r²SCAN gives selenium at the bismuth position in AsBiK4Na2 (P-6m2) (1/4 substitution) (remark: doubtful: the moment doesn't fit the electron count, so bands are partly filled on this k-mesh) a net spin moment of the cell of 0.500 μB and a largest spin moment on one atom of 0.005 μB. WC gives Al2Co (P4/mmm) a density of states within about 0.4 eV of the Fermi level of 0.451 states/eV per atom. HSE gives Ag2Au2GaSn7 (P1) (intermediate pair) a density of states within about 0.4 eV of the Fermi level of 0.367 states/eV per atom. PET-OMat-S (machine-learned potential) predicts that the neutral phosphorus vacancy (site 2 of 2) in AsGa7P6 (R3) (relative to the pure elements, supercell of 28 atoms) has a defect formation energy of 3.12 eV. DFT-LDA predicts that nickel at the platinum position (site 3 of 3) in AuPt5 (P4/mmm) (20% Ni doping) (remark: doubtful) has a net spin moment of the cell of 1.133 μB. MVS predicts that LiNbO6W (P-421m) has a theoretical widest gap near the Fermi level of 3.013 eV and a theoretical gap between filled and empty levels of 3.013 eV. HSEsol predicts that the (001) surface of AsPd4 (P-421c) (11.3 Å slab) has a work function of 4.90 eV. DFT-LDA gives Al3Rh2Ti (P4/mmm) (remark: doubtful: it includes the strain energy of another functional's geometry) an energy of formation of -0.86 eV/atom. GGA-PBEsol gives ruthenium at the iron position (site 1 of 2) in β-FeSi2 (1/8 substitution) a substitution energy of 0.13 eV. HSEsol gives Cu2MoSe4 (P-42m) a theoretical smallest direct gap of 1.799 eV. DFT-LDA predicts that the (100) surface of Ag2TeI4 (I4/m) (4.0 Å film) (remark: doubtful: it includes the strain energy of another functional's geometry) has a surface energy of 0.27 J/m2. SCAN+rVV10 gives neutral silver on the nickel site (4-fold site) in AgNi5Te8 (I-4m2) (cell size N_atoms = 28) a density of states within about 0.4 eV of the Fermi level of 0.591 states/eV per atom.